Simulation summary

Crystal & Symmetry & Functional & Mean interband ε2 from 800 to 2500 nm \\
\hline
hexagonal Zr$_3$NiAl$_3$Ge$_2$ & P$\bar{6}$2m, #189 & r²SCAN & 29 \\
tetragonal Ti$_2$CoCu & P4/mmm, #123 & r²SCAN & 29 \\
Sc5CdZn4 & P4/mmm & r²SCAN & 13 \\
Cu2HfIn & P63/mmc & r²SCAN & 19 \\
tetragonal BaIn$_2$Al$_2$ & I4/mmm, #139 & r²SCAN & 26 \\
CaAgAu2Ga & I-4m2 & r²SCAN & 38 \\
triclinic Mg$_2$ZnSi$_2$ & P$\bar{1}$, #2 & r²SCAN & 21 \\
Sc6GeC2S3 & C2/m & r²SCAN & 8.8 \\
BaLaPd2 & P21/m & r²SCAN & 18 \\
Ti3Rh2Pd2 & C2/m & r²SCAN & 43 \\
tetragonal HfPt$_5$As & P4/mmm, #123 & r²SCAN & 36 \\
TlAgI3 & P21/m & r2SCAN+rVV10 & 10 \\
LaRhGa & P4/nmm & r²SCAN & 25 \\
orthorhombic Pd$_6$Au$_5$S & Immm, #71 & r²SCAN & 46 \\
monoclinic La$_2$Ru$_2$Ge$_2$C & C2/m, #12 & r²SCAN & 24 \\
orthorhombic ScCoGa$_4$ & Cmcm, #63 & r²SCAN & 40 \\